DFT results

According to r2SCAN on HSE06 geometries, the C_{O}-V_{O} complex in monoclinic zirconia (charge -1, spin 1/2, on the O site with 4 Zr at a mean 2.21 Å and the O site with 3 Zr at a mean 2.09 Å, about C1 symmetry, nucleus: Zr with 5 O at 2.11 to 2.20 Å and 1 C at 2.12 Å, 4.15 Å from the atom with the most spin) (remark: not checked against measurements; the sign means little, as η is near 1) has a C_Q(⁹¹Zr) of 57.5 MHz.